DFT results

Task: estimate the DFT-r2SCAN result for Pd<sub>5</sub>Au<sub>2</sub>O<sub>8</sub> in #2.
Answer: cell volume per atom 13 Å^3/atom

Q: What does DFT-r2SCAN give for Zr<sub>3</sub>BeB<sub>5</sub> in #187?
A: The cell volume per atom is 11 Å^3/atom.

Task: estimate the r²SCAN+rVV10 result for MgInAlS<sub>4</sub> in #74.
Answer: cell volume per atom 20 Å^3/atom

Task: estimate the DFT-r2SCAN result for Ca<sub>3</sub>C<sub>6</sub>P<sub>2</sub> in #164.
Answer: cell volume per atom 16 Å^3/atom

Q: What does DFT-r2SCAN give for PbCuScS<sub>3</sub> in #63?
A: The cell volume per atom is 20 Å^3/atom.

Task: estimate the r²SCAN+rVV10 result for In<sub>5</sub>SnO<sub>8</sub> in #216.
Answer: cell volume per atom 14 Å^3/atom

Q: What does r²SCAN+rVV10 give for ZrNb<sub>5</sub> in #164?
A: The cell volume per atom is 19 Å^3/atom.

Q: What does DFT-r2SCAN give for ScMnCo2 in Fm-3m?
A: The cell volume per atom is 13 Å^3/atom.